Calculated properties

| Crystal | Case | Functional | Remark | Result |
|---|---|---|---|---|
| I-transfer step from adsorbed BI₃ to the Mo(111) surface, BI₃* → BI₂* + I* | - | r2SCAN+rVV10//rev-vdW-DF2 | the same calculation in rev-vdW-DF2 missed its lab check; no saddle was found on the path; a reactant or product has no intact minimum; further bonds break past the saddle; the top lies below the separated reactants or products | proposed-path barrier height above the adsorbed initial state -0.02 eV; E_max(proposed path) − E(gas-phase reactant) -2.92 eV |
| reaction Ni(CH3N(CH3)CH2C(CH3)O)(dmap)* → Ni(dmap)* + CH3N(CH3)CH2C(CH3)O* on Ni(111) | dmap: 1-dimethylamino-2-propoxide | optB88-vdW//rev-vdW-DF2 | the same calculation in rev-vdW-DF2 missed its lab check; no saddle was found on the path | proposed-path barrier height above the adsorbed initial state 0.36 eV |
| the reaction Al(CH3CH(CH2)CH3)(CH3)* → Al(CH3CH(CH2)CH3)* + CH3* on Al-terminated Al3Ta(110) | - | optB88-vdW//rev-vdW-DF2 | the same calculation in rev-vdW-DF2 missed its lab check; no saddle, as the path falls straight to the products; the top lies below the separated reactants or products | proposed-path barrier height above the adsorbed initial state 0.13 eV |
| conversion of adsorbed Mo(NH)Cl₄ to adsorbed Mo(HCl)NCl₃ on Mo/N-terminated β-Mo₂N(001) | - | optB88-vdW//rev-vdW-DF2 | the same calculation in rev-vdW-DF2 missed its lab check; no saddle was found on the path; the top lies below the separated reactants or products | proposed-path barrier height above the adsorbed initial state 1.26 eV |
| breakdown of Ti(NH3)I4 already adsorbed on N/Ti-terminated TiN(100) into TiI4* and NH3* | - | rev-vdW-DF2 | this method missed its lab check; no saddle, and the path may rise further; the top lies below the separated reactants or products | proposed-path barrier height above the adsorbed initial state 0.61 eV |
| the reaction WO2Br2* → WOBr2* + O* on W(110) | - | optB88-vdW//rev-vdW-DF2 | the same calculation in rev-vdW-DF2 missed its lab check; a bond is so stretched that an adsorbate may be little more than its pieces; the barrier may be far too high, as the path may not begin at the reactant's lowest pose; no saddle, as the path falls straight to the products; further bonds break past the saddle | proposed-path barrier height above the adsorbed initial state 0.50 eV |
| the reaction Co(CH3C(CH2)CH3)(tmeda)Cl* → Co(tmeda)Cl* + CH3C(CH2)CH3* on Al/Co-terminated CoAl(110) | tmeda: tetramethylethylenediamine | RPBE//rev-vdW-DF2 | a bond is so stretched that an adsorbate may be little more than its pieces; the barrier may be far too high, as the path may not begin at the reactant's lowest pose; no saddle, as the path falls straight to the products; further bonds break past the saddle | proposed-path barrier height above the adsorbed initial state 0.03 eV |
| reaction Ti(CH3)Cp2* → TiCp2* + CH3* on Si-terminated C54-TiSi2(111) | - | r2SCAN+rVV10//rev-vdW-DF2 | the same calculation in rev-vdW-DF2 missed its lab check; no saddle, as the path falls straight to the products | proposed-path barrier height above the adsorbed initial state 0.26 eV |